Calculated properties

- cubic Ag (Fm-3m), substitutional Pd on the Ag site at the 1/2⟨110⟩ edge dislocation, b = 1/2⟨110⟩, ξ ∥ ⟨112⟩, (111) glide plane, defect repeated periodically every 9.9 Å along the line: PBEsol Pd nearest-neighbour distance in bulk 2.84 Å, Löwdin atomic charge on Pd (bulk) -0.19 e
- tetragonal RuO2 (P4_2/mnm), diffusion of interstitial phosphorus, transport along [001], the axis of lowest mobility: r2SCAN + harmonic transition-state theory (remark: not checked against measurements; run without spin, though r2SCAN would give the crystal moments; one saddle of the network is mostly a move of host atoms, with an assumed prefactor; a lower path may have been missed; most of the impurity would be trapped at vacancies, so a measured diffusivity would be lower) log₁₀[D(100 °C)/(m² s⁻¹)] -31.1, log₁₀[D(400 °C)/(m² s⁻¹)] -20.5, log₁₀[D(800 °C)/(m² s⁻¹)] -15.6, activation energy for diffusion from the Arrhenius slope at 400 °C 1.76 eV, log₁₀ of the diffusivity prefactor in m²/s at 400 °C -7.3
- solution-phase equilibrium C2H4O2 + [Zr(C2H3O2)(OH)(H2O)5]²⁺ ⇌ [Zr(C2H3O2)2(H2O)4]²⁺ + 2 H2O (solvent: water), ligand, in any protonation state: acetate: PBE0-D3(BJ)/SMD//B3LYP-D4 with 12 explicit outer waters (remark: not checked against measurements, and ωB97M-V/SMD's mean absolute error on binding constants is 2.5 log units) log10(K_eq) at T = 25 °C 2.7
- Int-1 on the aqueous F⁻ pathway breaking the Si-O bond of the cluster SiF3-OSi(OH)3 (model of SiO2), 2 further explicit waters, etchant at 1 mol/L, associative path; at this point: adduct: ωB97M-V/SMD//B3LYP-D4 bond order (Wiberg) of the Si–O linkage to the departing fragment 0.70, central Si atomic charge (IAO) 2.05 e, net atomic charge of the leaving O from IAO population analysis -1.03 e
- baddeleyite-type HfO2, defect pair of calcium incorporated on the hafnium sublattice and carbon incorporated on the oxygen sublattice (Ca_Hf–C_O), energetically preferred configuration in each charge state: DD-r2SCAN (remark: not checked against measurements) charge-state -1 relaxation volume, Fermi level pinned to the valence band edge 11.8 Å³, defect relaxation volume in charge state -1 at E_F = E_CBM 10.6 Å³
- isolated Br atom on free-standing graphene containing a 21.8° tilt GB composed of five- and seven-membered rings, translocation transition state: r2SCAN+rVV10 (remark: bonds of the sheet break open) highest harmonic normal-mode frequency of the guest with all host atoms fixed 391 cm⁻¹, harmonic frequency of the adsorbate's 2nd highest mode (frozen substrate) 314 cm⁻¹
- clean Mo(110), surface Mo atom (bonded to H and 10 Mo; level with the adsorbate-free surface's top heavy atom; one of 2 alike) beside reacted SiH3 (split into SiH (on Mo) and 2 × H (on Mo)), coverage = 0.89/nm2: r2SCAN ΔSCF on r2SCAN+rVV10 geometries (remark: its lab check passed, but had no case like this; other products may be lower) Mo 3d5/2 BE (vs. E_F, one-point calibration to experiment) 227.73 eV, XPS chemical shift of Mo 3d5/2 from the substrate component -0.17 eV, Mo 3d5/2 core-level shift excluding final-state screening, relative to the same line of the substrate -0.08 eV, final-state relaxation term in BE(Mo 3d5/2) − BE(substrate Mo 3d5/2) -0.09 eV
- nickel interstitial in amorphous Zr2Al2O7, charge 0 e, most stable site in each amorphous cell, cell-averaged: r2SCAN+rVV10 on r2SCAN geometries (remark: not checked against measurements; a learned potential made the glass; charge or spin leaves the guest in some cells) formation energy in the Ni-rich limit (bulk Ni reference) 2.06 eV, solution energy relative to a free Ni atom -2.79 eV
- the gas-phase ion-pair formation e⁻ + La(NHMe)3 → La(NHMe)2⁺ (rearranged) + NHMe⁻ + e⁻: PBE0-D3(BJ)//ωB97X-D3(BJ) (remark: not checked against measurements) thermochemical threshold E_th(0 K) 7.90 eV
- the aqueous cleavage of the Si-N bond of SiH(OH)2-NHSiH3 (a cluster model of silicon nitride) by H2F3⁻, 3 further explicit waters, etchant at 1 mol/L, associative path: LC-ωPBE-D3(BJ)/SMD//B3LYP-D4 (remark: this method missed its lab check; in ωB97M-V/SMD it lies below a neighboring minimum, so is no barrier from that side) Gibbs free energy of TS2 (Si–N bond cleavage) relative to the separated reactants at 25 °C -3.2 kJ mol⁻¹
- the gas-phase insertion BBr3 + SiF2 → BBr2SiBrF2: ωB97X-D3(BJ) B···Br separation in the product after cleavage of this bond 3.40 Å, B–Br Mayer bond order in the product (broken bond) 0.04, length of the newly formed B–Si bond in the product 2.00 Å, Mayer bond order of the new B-Si bond in the product 0.91, length of the newly formed Si–Br bond in the product 2.19 Å, Mayer bond order of the new Si-Br bond in the product 1.22
- clean AlN(10-10) surface, ordered monolayer of the carboxylic acid C7H6O2 (R-COOH → RCOO* + H*, R = phenyl, H* on a surface anion), 2-molecule cell, 4.32 molecules/nm²: r2SCAN+rVV10 on rev-vdW-DF2 geometries (remark: not checked against measurements) per-molecule reaction energy ΔE_r (from the uncoated surface and gaseous reactant, ΔE_r < 0 favorable) -4.58 eV
- amorphous Ga-Zn oxide (Ga:Zn = 1:2), O atom (bonded to 1 Ga and 3 Zn; 3.95 Å from the defect) at interstitial H (charge +1; as a hydroxyl; nearest metals Zn at 2.2 Å, Ga at 2.5 Å, Zn at 2.5 Å, Zn at 2.9 Å and Ga at 3.0 Å): r2SCAN (remark: not checked against measurements; a learned potential made the glass; without the cell's charged background, about 0.2 eV higher per unit of positive charge; with the core hole its sign may differ) initial-state O 1s core-level binding energy shift relative to the O average in the defect-free film 0.71 eV, O 1s binding energy shift in the initial-state approximation, relative to the same atom without the defect 0.03 eV
- rock-salt PbSe (Fm-3m), interstitial B: r2SCAN+rVV10 with HSE06 band edges (remark: a lower state may be missing; spin-orbit coupling matters here, and is left out; this method missed its lab check) ε(+1/+3) − E_v 0.58 eV, E_c − ε(+1/+3) 0.14 eV
- gaseous AsOI, name: iodooxoarsenic: binary-encounter-Bethe (BEB) theory on G0W0 levels//ωB97X-D3(BJ) (remark: not checked against measurements) electron energy at the peak of the ionisation cross section 64 eV
- perovskite-type KTaO3, (110) film at +2% biaxial strain, space group Cmm2, pseudocubic axes a ≤ b: LDA (remark: the same calculation in PBEsol on the r2SCAN+rVV10 structure missed its lab check) ε_∞ along a 5.44, high-frequency dielectric constant along b 5.44, ε^∞_cc 5.15
- the aqueous cleavage of the Si-Ge bond of SiH2(GeH3)-GeH3 (a cluster model of SiGe) by water, 6 further explicit waters, in pure water, associative path: r2SCAN-D4/SMD//B3LYP-D4 (remark: this method missed its lab check) ΔG of the reactant complex vs. separated reactants (25 °C) 25.0 kJ mol⁻¹, free energy of intermediate 1 (adduct) at 25 °C with respect to the separated reactants 85.1 kJ mol⁻¹, Gibbs free energy of TS2 (Si–Ge bond cleavage) relative to the separated reactants at 25 °C 97.3 kJ mol⁻¹, ΔG of the second intermediate vs. separated reactants (bond broken, new group bound to the center, 25 °C) 83.7 kJ mol⁻¹, Gibbs free energy of the product complex relative to the separated reactants at 25 °C -25.9 kJ mol⁻¹
- TS2 (Ta–O bond cleavage, Ta2O5 model cluster TaO(OH)2-OTaO(OH)2, aqueous F⁻ etchant), 1 further explicit water, etchant at 1 mol/L, a path on which the metal first binds the new group; at this point: Ta-O breaks: ωB97M-V/SMD//B3LYP-D4 bond order (Wiberg) of the Ta–O linkage to the departing fragment 0.04, central Ta atomic charge (IAO) 1.95 e, net atomic charge of the leaving O from IAO population analysis -0.80 e
- a single W adatom on Zr(0001): RPBE (remark: the same calculation in r2SCAN+rVV10 missed its lab check on metal adatoms; the program warned about an electronic state; functionals disagree on its spin; the slab's magnetism may be an artefact) energy of adsorption from the free atom (negative for stable adsorption) -5.094 eV
- bond scission in SiHCl3* yielding SiHCl2* + Cl* on Si-terminated CoSi2(111) after adsorption of an additional 16.1 Si atoms nm⁻², cell cross-section 1.12 nm^2: optB88-vdW//rev-vdW-DF2 (remark: the same calculation in rev-vdW-DF2 missed its lab check on clean surfaces' barriers; it binds differently on the clean surface) ΔE_TS relative to the clean surface (gas-phase reference for both) -0.44 eV
- GaN (P63mc), Ni on Ga's site at the threading edge (a-type) dislocation, Burgers vector 1/3⟨11-20⟩, line along [0001], glide plane (1-100), core structure: 8 ring, one defect per 10.4 Å of line: r2SCAN (remark: this method missed its lab check in Si; the clean core has a lower form, which was corrected for) segregation energy from the bulk (charge state 0) to the dislocation core (charge state -1), Fermi level at mid-gap, sign chosen so that positive means attraction 0.94 eV, defect–dislocation binding energy for q = 0, positive for attraction 0.88 eV, defect–dislocation binding energy for q = -1, positive for attraction 1.26 eV
- (100)-oriented germanium (2×1 surface, 1 SH + 1 H on each dimer, all SH on one side of the dimer row), etch step (*Ge)2(*GeH)Ge(SH) + HBr(g) → (*Ge)2(*GeH)GeBr + H2S(g) (HBr replacing SH), reactive Ge, pre-reaction bond lengths S 2.27, Ge 2.45, Ge 2.46, Ge 2.51 Å, 2.27 Å bond broken, 1.28 nm² supercell: HSE06-D3(BJ)//r2SCAN+rVV10 (remark: not checked against measurements) adsorption energy ΔE_ads of the unreacted species (more negative = more strongly bound) -0.44 eV, E(separated products) − E(separated reactants) -0.38 eV, adsorbed product complex energy with respect to the isolated reactants -0.64 eV, energy required to desorb the volatile reaction product 0.26 eV
- amorphous multicomponent oxide with In, Ga and Zn cations in a mole ratio of 1:3:6, Zn atom (bonded to 4 O; to 5 O without the defect; 2.49 Å from the defect) at an O vacancy holding two H (charge +2; as one H on metal and a hydroxyl; the missing O was bonded to 3 In and 1 Zn; nearest metals In at 2.2 Å, In at 2.4 Å, Zn at 2.5 Å, In at 3.1 Å and In at 3.2 Å): LAK on r2SCAN geometries (remark: such values missed their lab check; a learned potential made the glass) ⁶⁷Zn quadrupolar coupling constant C_Q 21.9 MHz
- amorphous multicomponent oxide with In, Ga and Zn cations in a mole ratio of 2:1:3, O atom (bonded to 2 In and 1 Zn; 3.58 Å from the defect) at an O vacancy (charge 0; the missing O was bonded to 2 In and 1 Zn; nearest metals In at 1.7 Å, In at 2.2 Å, Zn at 2.4 Å, In at 3.0 Å and In at 3.1 Å): LAK on r2SCAN geometries (remark: such values missed their lab check; a learned potential made the glass) oxygen-17 quadrupolar coupling C_Q 4.06 MHz
- gaseous TaCl4(OSiMe3), name: tetrachloro(trimethylsiloxo)tantalum: binary-encounter-Bethe (BEB) theory on G0W0 levels//ωB97X-D3(BJ) (remark: not checked against measurements) Maxwellian electron-impact ionization rate coefficient at T_e = 2 eV 5.5e-16 m³/s, Maxwellian electron-impact ionization rate coefficient at T_e = 3 eV 5.5e-15 m³/s, Maxwellian electron-impact ionization rate coefficient at T_e = 5 eV 4e-14 m³/s, Maxwellian electron-impact ionization rate coefficient at T_e = 10 eV 2.2e-13 m³/s
- single Co adatom on clean InP(110), including reactions with the surface: r2SCAN+rVV10 (remark: this method missed its lab check; an atom lies within the surface; it reacts with the surface, and a lower structure may well be missing) adatom binding energy E_b, free-atom reference (positive = bound) 3.54 eV
- interstitial H in amorphous In-Sn-Zn oxide (In:Sn:Zn = 1:1:1): HSE06 (remark: a learned potential made the glass; not checked against measurements; the RPA puts such levels lower in energy) standard deviation over sites of the (+1/-1) transition level (only hydride configurations counted for charge -1) 0.25 eV
- amorphous InGaO_x (In/Ga = 1/5), In atom (neighbours O at 2.07, 2.12, 2.13, 2.15 and 2.19 Å; nearest metal Ga at 3.05 Å; 4.55 Å from the defect) at an O vacancy (charge +1; the missing O was bonded to 3 Ga; nearest metals Ga at 1.9 Å, Ga at 2.0 Å, Ga at 2.4 Å, Ga at 2.9 Å and In at 3.7 Å): HSE06 on r2SCAN geometries (remark: a learned potential made the glass; this form is never the stable one in HSE06) N_s↑ − N_s↓ in the atom's PAW sphere 0.002 electrons, p-orbital spin population in the atom's PAW sphere 0.001 electrons, d component of the site-projected spin magnetisation (PAW sphere) 0.001 electrons
- SiH4 adsorbed on Si-terminated NbSi2(10-12) precovered with 9.1 Cl per nm², 1.53 nm² cell: RPBE//rev-vdW-DF2 (remark: the same calculation in rev-vdW-DF2 missed its lab check on clean surfaces; the surface itself rearranges; an adsorbed state may be short-lived; the layer has a lower arrangement that the search missed; the search may have missed a lower arrangement of the layer; may include a further rebuilding of the surface) ΔE_ads (negative for stable adsorption) 0.16 eV
- hydroxyl-covered β-Ga2O3(010) slab with 5.8 terminal and 5.8 bridging OH per nm² of surface, surface Ga atom (bonded to 5 O, and to N of the adsorbate; 1.7 Å below the adsorbate-free surface's top heavy atom) beside the adsorbed product of the step O-H* + Ti(NMe2)4 → O-Ti(NMe2)3* + HNMe2, coverage = 0.73/nm2: r2SCAN+rVV10 (remark: the product may have lower forms) shortest Ga–O bond length 1.92 Å, max. Ga-O bond distance 2.10 Å, length of the Ga-N bond to the adsorbed species 2.08 Å
- sublimation 1/2 Mg2(C9H20NSi)4(s) → MgC18H40N2Si2(g) (C9H20NSi has SMILES C[Si](C)(C)[N-]C1CCCCC1), crystal of discrete molecules packed in P-1, 1 f.u. in the primitive cell: rev-vdW-DF2 (remark: this method missed its lab check on differences between like compounds; probably too high, as the crystal has no thermal expansion or disorder; a very soft mode may overstate the entropy and pressure) entropy of sublimation at 298 K and 1 bar 320 J/(mol K)
- ZB GaAs, defect pair of a vacant arsenic site and tellurium incorporated on the arsenic sublattice (Va_As–Te_As), overall spin moment 0 μB when the defect charge is +2, 1 μB when it is +1: HSE06 (remark: one charge is never the lowest (negative U); one vibration describes it poorly; such barriers missed their lab check, and real ones can be far lower) classical barrier for hole capture at charge state +1 (configuration-coordinate diagram) 0.05 eV, Marcus-theory energy barrier to hole capture, initial charge +1 0.02 eV